[r2SCAN on HSE06 geometries] 3C-silicon carbide, boron-vacancy pair (BC–VC), 3C polytype, charge 0, spin 1/2, about Cs symmetry, nucleus: B with 4 Si at 1.92 to 1.97 Å, part of the defect, 4.62 Å from the atom with the most spin (remark: in a test radical the isotropic part was over 25% off the all-electron value): isotropic ¹¹B hyperfine coupling a = -1.85 MHz, axial ¹¹B hyperfine coupling b (A∥ = a + 2b) = 0.77 MHz